DFT results

RhPt6Au (space group No. 12) by r2SCAN + SOC => m_L(Rh) with the spin axis along [−0.14 0 1] -0.007 Bohr magnetons, m_L(Au) with the spin axis along [−0.14 0 1] 0.005 Bohr magnetons, orbital magnetic moment of rhodium with spins along the b axis 0.010 Bohr magnetons, orbital magnetic moment of gold with spins along the b axis 0.008 Bohr magnetons
ScZr2Fe9 (space group R-3m) by r2SCAN + SOC => orbital moment of Sc for c-axis magnetisation -0.007 Bohr magnetons, orbital moment of Zr for c-axis magnetisation -0.022 Bohr magnetons, Zr orbital moment for magnetization along the a axis -0.018 Bohr magnetons
Mn4Fe2Ga3 (space group No. 164) by r2SCAN + SOC => orbital moment of Fe for c-axis magnetisation 0.050 Bohr magnetons, Fe orbital moment for magnetization along the a axis 0.046 Bohr magnetons
CrNiRh (space group Imm2) by r2SCAN + SOC => orbital moment of Cr for c-axis magnetisation 0.013 Bohr magnetons, orbital moment of Rh for c-axis magnetisation 0.010 Bohr magnetons, m_L(Cr) with the spin axis along [1 0.78 0] 0.008 Bohr magnetons, m_L(Ni) with the spin axis along [1 0.78 0] 0.012 Bohr magnetons, m_L(Rh) with the spin axis along [1 0.78 0] 0.007 Bohr magnetons
K2CrH5 (space group No. 123) by r2SCAN + SOC => orbital moment of Cr for c-axis magnetisation -0.011 Bohr magnetons, Cr orbital moment for magnetization along the a axis -0.017 Bohr magnetons
ZrFeCoP2 (space group No. 119) by r2SCAN + SOC => orbital moment of Fe for c-axis magnetisation 0.017 Bohr magnetons, orbital moment of Co for c-axis magnetisation 0.013 Bohr magnetons, Fe orbital moment for magnetization along the a axis 0.020 Bohr magnetons, Co orbital moment for magnetization along the a axis 0.008 Bohr magnetons
Sc2MnGa8 (space group P4/mmm) by r2SCAN + SOC => orbital moment of Sc for c-axis magnetisation -0.003 Bohr magnetons, orbital moment of Mn for c-axis magnetisation 0.007 Bohr magnetons, Sc orbital moment for magnetization along the a axis -0.002 Bohr magnetons, Mn orbital moment for magnetization along the a axis 0.020 Bohr magnetons
Ag2NiCr2S6 (space group No. 12) by r2SCAN + SOC => m_L(Cr) with the spin axis along [1 0 −0.24] -0.018 Bohr magnetons, orbital magnetic moment of chromium with spins along the b axis -0.018 Bohr magnetons